DFT results

| compound | symmetry | system | functional | summed spin population Σρ(N) [electrons] | summed spin population Σρ(Si) [electrons] | summed spin population Σρ(V) [electrons] |
|---|---|---|---|---|---|---|
| beta-silicon nitride | P63/m, no. 176 | vanadium-for-Si substitution, defect charge -1, total spin 1, approximate point group Cs | HSE | 0.13 | 0.06 | 1.81 |